SnZn$_3$O$_4$ in P3m1 was studied in PBE (remark: doubtful: the gap is so narrow that the bands may be inverted), where its orientationally averaged effective hole mass (harmonic average) equals 0.613 m₀.
cubic BaTiO3 in Pm-3m (+2.4% biaxial strain in the (001) plane, other dimensions held) was studied in PW91 (remark: doubtful), where its orientationally averaged effective hole mass (harmonic average) equals 1.289 m₀.